First-principles data

r2SCAN run on Fe3Co (P4/mmm) finished: maximum local magnetic moment = 2.90 μB, net magnetization = 2.50 T, magnitude of the spin polarisation of the Fermi-level density of states = 22 %; vs lab value: Fe3Co (phase not stated): saturation magnetisation 2.504 T (298 K)
r2SCAN run on orthorhombic Y₃ThCu₈ (Pmm2, orthorhombic) finished: enthalpy of formation = -0.23 eV atom⁻¹
r2SCAN+D4 run on triclinic YAlI₂Br₄ (P1̄, triclinic) finished: atomic volume = 38.0 Å³/atom
r2SCAN+rVV10 run on monoclinic HgCd₂Te₃ (Cc, monoclinic) finished: computed E_gap = 0.61 eV
r2SCAN+rVV10 run on tetragonal OsIn₂Ga (P4₂/mnm, tetragonal), (111) surface plane finished: surface energy per unit area = 1.36 J m-2
r2SCAN run on Li2GaRhTi2O8 (Cmc21) finished: ρ = 4.85 g/cm^3, energy relative to competing phases = 42 meV/atom, E_coh = 5.55 eV atom⁻¹
HSE06 run on Y2Bi12InIrO24 (R-3) finished: computed band gap with SOC = 1.64 eV
HSE06 run on trigonal CdAs₂O₆ (P3̄1m, trigonal) finished: magnetic moment = 0.00 μB/atom